| formula | space group | system | functional | remark | result |
|---|---|---|---|---|---|
| rutile TiO2 | P42/mnm | Ga on Ti's site next to a vacancy of O, charge +2, spin 1/2, about C1 symmetry, nucleus: O with 1 Ga at 2.02 Å and 2 Ti at 2.14 to 2.18 Å, with the most spin | HSE06 | - | isotropic ¹⁷O hyperfine coupling a -54.0 MHz; axial ¹⁷O hyperfine coupling b (A∥ = a + 2b) -132 MHz; quadrupole coupling eQVzz/h of ¹⁷O -13.8 MHz; field-gradient asymmetry η 0.21; net spin on the atom (in its Voronoi cell) 0.898 electrons; net s spin on the atom (in its PAW sphere) 0.013 electrons |
| α-quartz silica | - | Ge_Si-Mg_Si pair, charge -1, spin 1/2, about C1 symmetry, nucleus: O with 2 Si at 1.61 to 1.63 Å, 5.01 Å from the atom with the most spin | DD-PBE0 on HSE06 geometries | HSE06, which gave the structure, may spread the hole too far | isotropic ¹⁷O hyperfine coupling a -0.78 MHz; axial ¹⁷O hyperfine coupling b (A∥ = a + 2b) -2.96 MHz; quadrupole coupling eQVzz/h of ¹⁷O -5.56 MHz; net spin on the atom (in its Voronoi cell) 0.014 electrons |
| monoclinic ZrO2 | P21/c | Al on Zr's site next to a vacancy of O, charge 0, spin 1/2, on the O site with 3 Zr at a mean 2.09 Å, about C1 symmetry, nucleus: O with 4 Zr at 2.16 to 2.28 Å, 2.23 Å from the atom with the most spin | HSE06 | - | isotropic ¹⁷O hyperfine coupling a -6.68 MHz; axial ¹⁷O hyperfine coupling b (A∥ = a + 2b) -1.40 MHz; quadrupole coupling eQVzz/h of ¹⁷O -0.55 MHz; field-gradient asymmetry η 0.78; net spin on the atom (in its Voronoi cell) 0.010 electrons; net s spin on the atom (in its PAW sphere) 0.001 electrons |
| monoclinic hafnium oxide | - | Zr_Hf-V_O pair, charge +1, spin 1/2, on the O site with 3 Hf at a mean 2.08 Å, about C1 symmetry, nucleus: O with 4 Hf at 2.11 to 2.31 Å, 4.39 Å from the atom with the most spin | PBEsol on HSE06 geometries | - | isotropic ¹⁷O hyperfine coupling a -10.5 MHz; axial ¹⁷O hyperfine coupling b (A∥ = a + 2b) -3.78 MHz; quadrupole coupling eQVzz/h of ¹⁷O -0.74 MHz; net spin on the atom (in its Voronoi cell) 0.063 electrons |
| theta-Al2O3 | C2/m | interstitial H next to interstitial H, charge -1, spin 1/2, about C1 symmetry, nucleus: O with 3 Al at 1.76 to 1.86 Å, 2.34 Å from the atom with the most spin | PBEsol on HSE06 geometries | this charge is never the stable one | isotropic ¹⁷O hyperfine coupling a -29.7 MHz; axial ¹⁷O hyperfine coupling b (A∥ = a + 2b) -7.66 MHz; quadrupole coupling eQVzz/h of ¹⁷O 3.42 MHz; net spin on the atom (in its Voronoi cell) 0.046 electrons |
| HfZrO4 | Pc | F on O's site next to Ta on Hf's site, polar orthorhombic phase, Hf and Zr in alternate (001) planes, charge -1, spin 1/2, on the O site with 2 Hf and 2 Zr at a mean 2.19 Å, about C1 symmetry, nucleus: O with 1 Ta at 2.09 Å, 2 Zr at 2.09 to 2.10 Å and 1 Hf at 2.48 Å, 2.09 Å from the atom with the most spin | r²SCAN on HSE06 geometries | this charge is never the stable one; in a test radical the isotropic part was over 25% off the all-electron value | isotropic ¹⁷O hyperfine coupling a -5.17 MHz; axial ¹⁷O hyperfine coupling b (A∥ = a + 2b) -5.65 MHz |
| magnesium oxide | No. 225 | F_O-Sc_Mg pair, charge +1, spin 1/2, about C2v symmetry, nucleus: O with 6 Mg at 2.09 to 2.10 Å, 4.7 Å from the atom with the most spin, mean of 2 alike | DD-PBE0 on HSE06 geometries | - | isotropic ¹⁷O hyperfine coupling a -1.09 MHz; axial ¹⁷O hyperfine coupling b (A∥ = a + 2b) -0.19 MHz; quadrupole coupling eQVzz/h of ¹⁷O 0.17 MHz; net spin on the atom (in its Voronoi cell) 0.001 electrons |
| wurtzite ZnO | P63mc | Cu on Zn's site next to Si on Zn's site, charge +2, spin 1/2, about C1 symmetry, nucleus: O with 1 Si at 1.64 Å and 2 Zn at 2.07 to 2.09 Å, 2.51 Å from the atom with the most spin | HSE06 | - | isotropic ¹⁷O hyperfine coupling a 2.17 MHz; axial ¹⁷O hyperfine coupling b (A∥ = a + 2b) -0.33 MHz; quadrupole coupling eQVzz/h of ¹⁷O -3.11 MHz; field-gradient asymmetry η 0.75; net spin on the atom (in its Voronoi cell) -0.002 electrons |